Calculated properties

[r2SCAN+rVV10] (001)-oriented polar orthorhombic HfO2 (space group Pca2_1) between short-circuited nitrogen-terminated HfN(111) electrodes, 8 cation planes thick, rock-salt HfN strained to fit the film, abrupt single-domain model, polarization counted from cubic fluorite, at the interface that the polarization points away from (remark: not checked against measurements; the electrode is strained by up to 5.8%; an electrode reconstructed; the film reconstructed here): areal density of O(film)–Hf(electrode) contacts = 7.6 per nm², shortest O(film)–Hf(electrode) distance = 1.98 angstrom, average O(film)–Hf(electrode) contact distance = 2.09 angstrom, areal density of Hf(film)–N(electrode) contacts = 2.5 per nm², shortest Hf(film)–N(electrode) distance = 2.07 angstrom, average Hf(film)–N(electrode) contact distance = 2.50 angstrom